Calculated properties

Task: estimate the r²SCAN result for monoclinic Zn3Ba2Se5 (space group Cm, no. 8).
Answer: energy of formation -1.37 eV/atom

Task: estimate the r2SCAN+U+rVV10 result for monoclinic VSiF7 (space group C2/c, no. 15).
Answer: energy of formation -3.25 eV/atom